Calculations on Pd12Au6In in R-3 with DFT-r2SCAN yield a nearest neighbours (Pd–Pd) of 2.80 Å, a nearest neighbours (Pd–Au) of 2.81 Å and a nearest neighbours (Pd–In) of 2.81 Å.

Calculations on Ca₂NiSi in Amm2, #38 with DFT-r2SCAN yield a nearest neighbours (Ni–Si) of 2.22 Å, a nearest neighbours (Ca–Ni) of 2.88 Å and a nearest neighbours (Ca–Si) of 2.89 Å.

Calculations on Y₃P₂Se in I4/mmm, #139 with DFT-r2SCAN yield a nearest neighbours (Y–P) of 2.80 Å and a nearest neighbours (Y–Se) of 2.85 Å.

Calculations on Ba₂Nb₁₅O₃₂ in R-3, #148 with DFT-r2SCAN yield a nearest neighbours (Nb–O) of 1.89 Å and a nearest neighbours (Ba–O) of 2.94 Å.

With DFT-r2SCAN, we obtain for Rb₂K₂O(NO₂)₂ in Immm, #71 a nearest neighbours (N–O) of 1.26 Å, a nearest neighbours (K–O) of 2.57 Å and a nearest neighbours (Rb–O) of 2.71 Å.

Calculations on Tl3U2VS6 in C2/m with DFT-r2SCAN yield a nearest neighbours (V–S) of 2.60 Å, a nearest neighbours (U–S) of 2.74 Å and a nearest neighbours (Tl–S) of 3.21 Å.

Calculations on Sr₃InO in C2/m, #12 with r2SCAN+rVV10 yield a nearest neighbours (Sr–O) of 2.42 Å, a nearest neighbours (In–In) of 3.09 Å and a nearest neighbours (Sr–In) of 3.47 Å.

With r2SCAN+rVV10, we obtain for RbAgMgSe₂ in Cmme, #67 a nearest neighbours (Ag–Se) of 2.47 Å, a nearest neighbours (Mg–Se) of 2.59 Å and a nearest neighbours (Rb–Se) of 3.55 Å.